DFT results

## NH$_2$OH-induced Hf-O bond rupture in the Hf(OH)$_3$-OHf(OH)$_3$ cluster model of HfO$_2$ in aqueous media with the reagent's O as the donor atom, 3 further explicit waters, etchant at 1 mol/L, a path on which the metal first binds the new group
ωB97M-V/SMD//B3LYP-D4 results
remark: this method missed its lab check; includes the metal's uptake of water; the metal may hold too few waters; forms with a further bridge, which can be much lower, were left out
G(reactant complex) − G(separated reactants) at 25 °C: -95.1 kJ/mol
free energy of TS1 (Hf–O formation with H transfer) relative to the isolated reactants at 25 °C: -37.9 kJ/mol
free energy of intermediate 1 (bond not yet cleaved, new ligand other than water bound to the metal) at 25 °C with respect to the separated reactants: -84.4 kJ/mol
ΔG of TS2 vs. separated reactants (H transfer, 25 °C): -69.3 kJ/mol
ΔG(separated reactants → Int2) at 25 °C, with the bond still intact and a new ligand other than water on the metal: -94.0 kJ/mol
Gibbs energy ΔG of the Hf–O bond-breaking transition state TS3 at 25 °C referenced to infinitely separated reactants: -36.9 kJ/mol

## reaction of the HF$_2$⁻ anion with GeCl(OH)$_2$–OGeH$_3$ (model compound for GeO$_2$) that cleaves the Ge–O linkage in water, 3 further explicit waters, etchant at 1 mol/L, associative path
LC-ωPBE-D3(BJ)/SMD//B3LYP-D4 results
remark: this method missed its lab check
G(reactant complex) − G(separated reactants) at 25 °C: 13.7 kJ/mol
Gibbs free energy change at 25 °C from the separated reactants to transition state 1 (Ge-F bond-forming step): 32.3 kJ/mol
free-energy difference at 25 °C (first intermediate, an adduct, minus separated reactants): 7.6 kJ/mol
ΔG of TS2 vs. separated reactants (H transfer, 25 °C): 27.5 kJ/mol
ΔG of the second intermediate vs. separated reactants (adduct, 25 °C): 23.0 kJ/mol
Gibbs energy ΔG of the Ge–O bond-breaking transition state TS3 at 25 °C referenced to infinitely separated reactants: 33.8 kJ/mol

## cleavage of the Ga–P bond by H$_3$PO$_4$ in water for the GaCl$_2$(H$_2$O)-PH$_2$ cluster model of GaP, 3 further explicit waters, etchant at 1 mol/L, a path on which the metal first binds the new group
ωB97M-V/SMD//B3LYP-D4 results
remark: this method missed its lab check; includes the metal's uptake of water; the metal may hold too few waters
G(reactant complex) − G(separated reactants) at 25 °C: 8.7 kJ/mol
Gibbs free energy change at 25 °C from the separated reactants to transition state 1 (Ga-O bond-forming step): 38.5 kJ/mol
free energy of intermediate 1 (bond not yet cleaved, new ligand other than water bound to the metal) at 25 °C with respect to the separated reactants: -14.3 kJ/mol
ΔG(separated reactants → TS2) at 25 °C with 2 H transfers in TS2: 35.6 kJ/mol
ΔG(separated reactants → Int2) at 25 °C, with the bond still intact and a new ligand other than water on the metal: -4.0 kJ/mol
Gibbs energy ΔG of the Ga–P bond-breaking transition state TS3 at 25 °C referenced to infinitely separated reactants: 0.1 kJ/mol

## aqueous cleavage of the Hf-O bond of Hf(OH)3-OY(OH)2(H2O) (a cluster model of doped or mixed HfO2) by acid hydrolysis with H3O⁺, 3 further explicit waters, etchant at 1 mol/L, hydrolysis
ωB97M-V/SMD//B3LYP-D4 results
remark: this method missed its lab check; includes the metal's uptake of water; the metal may hold too few waters; forms with a further bridge, which can be much lower, were left out
G(reactant complex) − G(separated reactants) at 25 °C: -145.1 kJ/mol
Gibbs energy of the transition state relative to the separated reactants (Hf-O breaks and H transfer, 25 °C): -105.6 kJ/mol

## Mo–O bond-breaking step in the wet etching of MoO$_3$ (modeled by the MoO$_2$(OH)-OMoO$_2$OH cluster) by aqueous HO$_2$⁻ with retention of the etchant's O–O bond, 3 further explicit waters, etchant at 1 mol/L, a path on which the metal first binds the new group
r²SCAN-D4/SMD//B3LYP-D4 results
remark: this method missed its lab check; includes the metal's uptake of water; the metal may hold too few waters; forms with a further bridge, which can be much lower, were left out
G(reactant complex) − G(separated reactants) at 25 °C: -100.4 kJ/mol
free energy of intermediate 1 (bond not yet cleaved, new ligand other than water bound to the metal) at 25 °C with respect to the separated reactants: -89.8 kJ/mol
ΔG of TS2 vs. separated reactants (H transfer, 25 °C): -83.2 kJ/mol
ΔG(separated reactants → Int2) at 25 °C, with the bond still intact and a new ligand other than water on the metal: -127.7 kJ/mol
Gibbs free energy of the product complex relative to the separated reactants at 25 °C: -101.3 kJ/mol

## the aqueous oxidation of the Si-Si bond of Si(SiH3)(OH)F-SiH3 (a cluster model of silicon) by H2O2, 3 further explicit waters, etchant at 1 mol/L, multistep oxidation
ωB97M-V/SMD//B3LYP-D4 results
remark: this method missed its lab check
G(reactant complex) − G(separated reactants) at 25 °C: 22.1 kJ/mol
ΔG(INT) vs. separated reactants (adduct, 25 °C): 53.2 kJ/mol
ΔG(25 °C) for separated reactants → TS2 (Si–Si and O–O cleavage with Si–O formation and H transfer): 91.4 kJ/mol
Gibbs free energy of the product complex relative to the separated reactants at 25 °C: -530.4 kJ/mol

## the aqueous cleavage of the Ge-Ge bond of GeH(OH)2-GeH3 (a cluster model of germanium) by HF2⁻, 3 further explicit waters, etchant at 1 mol/L, associative path
r²SCAN-D4/SMD//B3LYP-D4 results
remark: this method missed its lab check
G(reactant complex) − G(separated reactants) at 25 °C: 12.9 kJ/mol
Gibbs free energy change at 25 °C from the separated reactants to transition state 1 (Ge-F bond-forming step): 41.2 kJ/mol
free-energy difference at 25 °C (first intermediate, an adduct, minus separated reactants): 32.3 kJ/mol
Gibbs free energy of TS2 (Ge–Ge bond cleavage) relative to the separated reactants at 25 °C: 111.3 kJ/mol
ΔG(separated reactants → Int2) at 25 °C, with the bond cleaved and a new substituent on the central atom: 103.5 kJ/mol
G$_{rel}$ of the 3rd TS (2 H transfers, T = 25 °C, separated reactants as reference): 95.4 kJ/mol

## the aqueous oxidation of the Si-H bond of SiH(GeH3)F-H (a cluster model of SiGe) by peracetic acid, 3 further explicit waters, etchant at 1 mol/L, multistep oxidation
ωB97M-V/C-PCM//B3LYP-D4 results
remark: this method missed its lab check
G(reactant complex) − G(separated reactants) at 25 °C: 27.4 kJ/mol
free energy of TS1 (Si–O formation with H transfer) relative to the isolated reactants at 25 °C: 45.6 kJ/mol
ΔG(INT) vs. separated reactants (adduct, 25 °C): 50.8 kJ/mol
free energy of the second transition state (H–O bond forming, Si–H and O–O bonds breaking, hydrogen transfer) with respect to the isolated reactants at 25 °C: 97.1 kJ/mol
Gibbs free energy of the product complex relative to the separated reactants at 25 °C: -421.5 kJ/mol

## the aqueous cleavage of the Si-N bond of Si(OH)F2-NHSiH3 (a cluster model of silicon nitride) by HF2⁻, 3 further explicit waters, etchant at 1 mol/L, associative path
r²SCAN-D4/SMD//B3LYP-D4 results
remark: this method missed its lab check
G(reactant complex) − G(separated reactants) at 25 °C: 3.2 kJ/mol
Gibbs free energy change at 25 °C from the separated reactants to transition state 1 (Si-F bond-forming step): 15.5 kJ/mol
free-energy difference at 25 °C (first intermediate, an adduct, minus separated reactants): -9.8 kJ/mol
ΔG of TS2 vs. separated reactants (H transfer, 25 °C): -6.3 kJ/mol
ΔG of the second intermediate vs. separated reactants (adduct, 25 °C): -16.0 kJ/mol
Gibbs free energy of the product complex relative to the separated reactants at 25 °C: -55.0 kJ/mol

## water attack on cluster-modeled SiGe (GeH(SiH$_3$)(OH)-SiH$_3$) with Ge-Si bond rupture in aqueous solution, 3 further explicit waters, in pure water, direct path with no adduct
ωB97M-V/C-PCM//B3LYP-D4 results
remark: this method missed its lab check
G(reactant complex) − G(separated reactants) at 25 °C: 14.5 kJ/mol
ΔG(separated reactants → TS, 25 °C) for concerted Ge–O formation, Ge–Si cleavage and H transfer: 174.6 kJ/mol
Gibbs free energy of the product complex relative to the separated reactants at 25 °C: -3.7 kJ/mol

## aqueous cleavage of the Si-H bond of Si(BH3⁻)(SiH3)(OH)-H (a cluster model of silicon with boron) by HF2⁻, 3 further explicit waters, etchant at 1 mol/L, direct path with no adduct
DLPNO-CCSD(T)/CBS//B3LYP-D4 plus ωB97M-V/SMD solvation results
remark: this method missed its lab check; continuum solvation is poor at so high a charge
G(reactant complex) − G(separated reactants) at 25 °C: 28.0 kJ/mol
activation free energy ΔG‡ for Si–H scission with Si–F bond formation and H transfer at 25 °C (referenced to infinitely separated reactants): 108.2 kJ/mol
Gibbs free energy of the product complex relative to the separated reactants at 25 °C: -63.8 kJ/mol

## aqueous oxidation of the Si-H bond of Si(BH3⁻)(SiH3)(OH)-H (a cluster model of silicon with boron) by peracetic acid, 3 further explicit waters, etchant at 1 mol/L, one-step oxidation
ωB97M-V/SMD//B3LYP-D4 results
remark: this method missed its lab check
G(reactant complex) − G(separated reactants) at 25 °C: 20.4 kJ/mol
Gibbs free energy of the transition state (Si–O and H–O formation, Si–H and O–O cleavage) relative to the separated reactants at 25 °C: 104.4 kJ/mol
Gibbs free energy of the product complex relative to the separated reactants at 25 °C: -425.4 kJ/mol

## aqueous reaction of OH⁻ with [In(OH)$_3$-OSi(OH)$_3$]⁻ (a cluster representing a silicate of In) that breaks the In–O bond, 3 further explicit waters, etchant at 1 mol/L, hydrolysis
r²SCAN-D4/SMD//B3LYP-D4 results
remark: this method missed its lab check; continuum solvation is poor at so high a charge; includes the metal's uptake of water; the metal may hold too few waters; forms with a further bridge, which can be much lower, were left out
G(reactant complex) − G(separated reactants) at 25 °C: -23.6 kJ/mol
ΔG‡ (In–O cleavage, 25 °C, vs. separated reactants): 13.9 kJ/mol
Gibbs free energy of the product complex relative to the separated reactants at 25 °C: 1.1 kJ/mol

## aqueous cleavage of the Hf-O bond of Hf(OH)3-OY(OH)2(H2O) (a cluster model of doped or mixed HfO2) by water, 3 further explicit waters, in pure water, hydrolysis
PBE0-D3(BJ)/SMD//B3LYP-D4 results
remark: this method missed its lab check; includes the metal's uptake of water; the metal may hold too few waters; forms with a further bridge, which can be much lower, were left out
G(reactant complex) − G(separated reactants) at 25 °C: -91.5 kJ/mol
ΔG‡ (Hf–O cleavage, 25 °C, vs. separated reactants): -37.0 kJ/mol
Gibbs free energy of the product complex relative to the separated reactants at 25 °C: -46.3 kJ/mol

## Si–Si bond oxidation by HO$_2$⁻ in water at a SiH$_2$-Si edge site of the H-capped Si10 cage cluster modeling Si(100), 3 further explicit waters, etchant at 1 mol/L, multistep oxidation
LC-ωPBE-D3(BJ)/SMD//B3LYP-D4 results
remark: this method missed its lab check
G(reactant complex) − G(separated reactants) at 25 °C: 32.3 kJ/mol
Gibbs free energy change at 25 °C from the separated reactants to transition state 1 (Si-O bond-forming step): 37.9 kJ/mol
ΔG(INT) vs. separated reactants (adduct, 25 °C): 29.8 kJ/mol
Gibbs energy at 25 °C of the 2nd TS (forming bond Si–O, breaking bonds Si–Si and O–O) minus that of the separated reactants: 71.4 kJ/mol
Gibbs free energy of the product complex relative to the separated reactants at 25 °C: -444.3 kJ/mol

## the aqueous cleavage of the Si-O bond of Si(OSiH3)2(NH2)-OSiH3 (a cluster model of silicon oxynitride) by water, 3 further explicit waters, in pure water, associative path
r²SCAN-D4/SMD//B3LYP-D4 results
remark: this method missed its lab check
G(reactant complex) − G(separated reactants) at 25 °C: 20.7 kJ/mol
ΔG(separated reactants → TS1) for Si-O formation with 3 H transfers at 25 °C: 64.3 kJ/mol
ΔG(INT) vs. separated reactants (adduct, 25 °C): -12.9 kJ/mol
G(TS2) − G(separated reactants) for Si–O bond breaking with H transfer at 25 °C: 60.5 kJ/mol
Gibbs free energy of the product complex relative to the separated reactants at 25 °C: -2.2 kJ/mol

## aqueous cleavage of the Ta-N bond of TaO(OH)2-NHTaO(OH)2 (a cluster model of the oxidised surface of a nitride of Ta) by HO2⁻ (keeping its O-O bond), 3 further explicit waters, etchant at 1 mol/L, a path on which the metal first binds the new group
ωB97M-V/SMD//B3LYP-D4 results
remark: this method missed its lab check; includes the metal's uptake of water; the metal may hold too few waters; forms with a further bridge, which can be much lower, were left out
G(reactant complex) − G(separated reactants) at 25 °C: -159.9 kJ/mol
free energy of TS1 (Ta–O formation with H transfer) relative to the isolated reactants at 25 °C: -109.9 kJ/mol
Gibbs free energy of the intermediate (bond intact, new non-water ligand on the metal) relative to the separated reactants at 25 °C: -174.7 kJ/mol
ΔG of TS2 vs. separated reactants (Ta–N cleavage, 25 °C): -127.6 kJ/mol
Gibbs free energy of the product complex relative to the separated reactants at 25 °C: -176.0 kJ/mol

## F⁻-assisted hydrolysis of the Ge–Si bond in GeH$_2$(SiH$_3$)-SiH$_3$ (SiGe cluster model) in aqueous solution, 3 further explicit waters, etchant at 1 mol/L, direct path with no adduct
LC-ωPBE-D3(BJ)/SMD//B3LYP-D4 results
remark: this method missed its lab check
G(reactant complex) − G(separated reactants) at 25 °C: 18.9 kJ/mol
G$_{rel}$ of the intermediate after bond scission and attachment of a new group to the center (25 °C, reference: separated reactants): 181.7 kJ/mol
Gibbs free energy of the product complex relative to the separated reactants at 25 °C: 42.8 kJ/mol

## aqueous reaction Si(NH$_2$)$_2$F-NH$_2$ + OH⁻ (Si–N scission, SiN_x cluster model), 3 further explicit waters, etchant at 1 mol/L, associative path
LC-ωPBE-D3(BJ)/SMD//B3LYP-D4 results
remark: this method missed its lab check
G(reactant complex) − G(separated reactants) at 25 °C: 34.4 kJ/mol
free energy of TS1 (Si–O formation with H transfer) relative to the isolated reactants at 25 °C: 70.9 kJ/mol
free-energy difference at 25 °C (first intermediate, an adduct, minus separated reactants): 8.6 kJ/mol
ΔG of TS2 vs. separated reactants (H transfer, 25 °C): 9.7 kJ/mol
ΔG of the second intermediate vs. separated reactants (adduct, 25 °C): -0.1 kJ/mol
ΔG(separated reactants → adduct IM3) at 25 °C: -1.6 kJ/mol

## Si–O bond cleavage in the low-k organosilicate cluster model Si(OSiH$_3$)$_2$(CH$_3$)–OSiH$_3$ by HF$_2$⁻ with NH$_4$⁺ in aqueous solution, 3 further explicit waters, etchant at 1 mol/L, its parts already together, associative path
ωB97M-V/SMD//B3LYP-D4 results
remark: this method missed its lab check
G(reactant complex) − G(separated reactants) at 25 °C: 34.6 kJ/mol
ΔG(INT) vs. separated reactants (adduct, 25 °C): 64.2 kJ/mol
Gibbs free energy of the product complex relative to the separated reactants at 25 °C: 36.6 kJ/mol

## reaction of the OH⁻ anion with Si(OH)$_2$F–OSi(OH)$_3$ (model compound for SiO$_2$) that cleaves the Si–O linkage in water, no further explicit waters, etchant at 1 mol/L, associative path
LC-ωPBE-D3(BJ)/SMD//B3LYP-D4 results
remark: this method missed its lab check; with so few waters the separated reactants lie too high, so the etchant seems too reactive
G(reactant complex) − G(separated reactants) at 25 °C: -75.5 kJ/mol
free energy of TS1 (Si–O formation with H transfer) relative to the isolated reactants at 25 °C: -43.2 kJ/mol
ΔG(INT) vs. separated reactants (adduct, 25 °C): -83.3 kJ/mol
ΔG of TS2 vs. separated reactants (Si–O cleavage, 25 °C): -41.4 kJ/mol
Gibbs free energy of the product complex relative to the separated reactants at 25 °C: -58.5 kJ/mol

## the aqueous cleavage of the Si-N bond of Si(NHSiH3)2F-NHSiH3 (a cluster model of silicon nitride) by water (helped by F⁻), 3 further explicit waters, etchant at 1 mol/L, associative path
PBE0-D3(BJ)/SMD//B3LYP-D4 results
remark: this method missed its lab check
G(reactant complex) − G(separated reactants) at 25 °C: 23.6 kJ/mol
free energy of TS1 (Si–O formation with H transfer) relative to the isolated reactants at 25 °C: 66.1 kJ/mol
free-energy difference at 25 °C (first intermediate, an adduct, minus separated reactants): 42.8 kJ/mol
ΔG(separated reactants → TS2) at 25 °C with 2 H transfers in TS2: 53.6 kJ/mol
ΔG of the second intermediate vs. separated reactants (adduct, 25 °C): 22.6 kJ/mol
Gibbs free energy of the product complex relative to the separated reactants at 25 °C: -8.0 kJ/mol

## reaction of the HF$_2$⁻ anion with Si(OH)$_3$–OSi(OH)F$_2$ (model compound for SiO$_2$) that cleaves the Si–O linkage in water, 3 further explicit waters, etchant at 1 mol/L, associative path
PBE0-D3(BJ)/SMD//B3LYP-D4 results
remark: this method missed its lab check
G(reactant complex) − G(separated reactants) at 25 °C: -10.7 kJ/mol
Gibbs free energy change at 25 °C from the separated reactants to transition state 1 (Si-F bond-forming step): 25.3 kJ/mol
ΔG(INT) vs. separated reactants (adduct, 25 °C): 6.5 kJ/mol
G(TS2) − G(separated reactants) for Si–O bond breaking with H transfer at 25 °C: 30.3 kJ/mol
Gibbs free energy of the product complex relative to the separated reactants at 25 °C: -16.9 kJ/mol

## Si-H bond oxidation by HO$_2$⁻ in water (Si cluster model SiH(SiH$_3$)$_2$-H), 1 further explicit water, etchant at 1 mol/L, multistep oxidation
DLPNO-CCSD(T)/CBS//B3LYP-D4 plus ωB97M-V/SMD solvation results
remark: this method missed its lab check; with so few waters the separated reactants lie too high, so the etchant seems too reactive
G(reactant complex) − G(separated reactants) at 25 °C: 30.3 kJ/mol
ΔG(INT) vs. separated reactants (adduct, 25 °C): 13.9 kJ/mol
G$_{rel}$ of TS2 (H–O formation, Si–H and O–O scission, 25 °C, zero at isolated reactants): 58.7 kJ/mol
Gibbs free energy of the product complex relative to the separated reactants at 25 °C: -426.5 kJ/mol